Computed values

* EuHg in Pm-3m, no. 221: HSE12s magnetic moment per atom 3.6 μB/atom
* CaMn<sub>3</sub>SiGe<sub>3</sub>O<sub>12</sub> in R-3, no. 148: PBEsol+SOC (remark: not the ground state) magnetic moment per atom 0.7 μB/atom
* Na<sub>2</sub>BaIrO<sub>4</sub> in I-4m2, no. 119: HSE06 hybrid DFT magnetic moment per atom 0.0 μB/atom
* Ca<sub>2</sub>RuNbO<sub>6</sub> in C2/m, no. 12: DFT (PBEsol) magnetic moment per atom 0.1 μB/atom
* Y<sub>3</sub>Co<sub>7</sub>Cu<sub>2</sub> in R-3m, no. 166, lattice parameters set to Y<sub>3</sub>Co<sub>7</sub>Pt<sub>2</sub> values: r2SCAN+rVV10 magnetic moment per atom 0.7 μB/atom
* BaFeS<sub>2</sub>O<sub>8</sub> in P-3m1, no. 164: MS-PBEl magnetic moment per atom 0.3 μB/atom
* MnSn2 in I4/mcm, spins parallel: DFT (PBEsol) magnetic moment per atom 0.7 μB/atom
* ZrTa<sub>2</sub>Fe<sub>3</sub> in P4/mmm, no. 123: rev-vdW-DF2+SOC magnetic moment per atom 0.3 μB/atom
* ScTaCo4Ga2 in P-6m2: DFT (PBEsol) magnetic moment per atom 0.1 μB/atom
* Co<sub>2</sub>ZnGa in I4/mmm, no. 139: HISS magnetic moment per atom 0.0 μB/atom
* FeNi4 in I4/m: r2SCAN meta-GGA magnetic moment per atom 1.2 μB/atom [observed: FeNi4 (fcc, Fm-3m): saturation moment per atom 1 μB (0 K)]
* Ru<sub>3</sub>Co<sub>3</sub>Ni in I4mm, no. 107, biaxially strained by -4.5% in the (001) plane: DFT (PBEsol) (remark: doubtful) magnetic moment per atom 0.5 μB/atom
* Mn<sub>4</sub>Co<sub>5</sub> in I4/mmm, no. 139: DFT (PBEsol) magnetic moment per atom 1.9 μB/atom
* CrMo<sub>2</sub>O<sub>8</sub> in P-3m1, no. 164, lattice parameters set to WMo<sub>2</sub>O<sub>8</sub> values: rev-vdW-DF2 magnetic moment per atom 0.2 μB/atom
* Ag<sub>4</sub>Ni<sub>5</sub> in I4/mmm, no. 139: r2SCAN meta-GGA magnetic moment per atom 0.3 μB/atom
* Ti<sub>4</sub>TaCrB<sub>4</sub> in P3m1, no. 156, lattice parameters set to Ti<sub>4</sub>TaCrC<sub>4</sub> values: GAM magnetic moment per atom 0.1 μB/atom